Crystal  Space group  System  Functional  Remark  Atomic p spin population ρp (PAW sphere) [electrons]
w-AlN  -  Li_Al–Hf_Al complex, charge +1, spin 1, about Cs symmetry, nucleus: N with 3 Al at 1.89 to 1.91 Å and 1 Li at 2.14 Å, with the most spin, mean of 2 alike  HSE  -  0.501
cubic Y2O3  Ia-3  Zr_Y–Al_Y complex, charge 0, spin 1/2, on the Y site with 6 O at a mean 2.28 Å and the Y site with 6 O at a mean 2.28 Å, about C1 symmetry, nucleus: O with 4 Y at 2.23 to 2.29 Å, 2.27 Å from the atom with the most spin  HSE  -  0.014
rutile GeO2  P42/mnm  Y on Ge's site, charge 0, spin 1/2, about Cs symmetry, nucleus: O with 2 Ge at 1.93 to 1.96 Å and 1 Y at 2.30 Å, with the most spin  HSE  -  0.642
baddeleyite (ZrO2)  -  Ga_Zr center, charge +1, spin 1, about C1 symmetry, nucleus: O with 1 Ga at 1.98 Å and 3 Zr at 2.24 to 2.41 Å, 2.86 Å from the atom with the most spin  HSE  a lower, rearranged state exists  0.048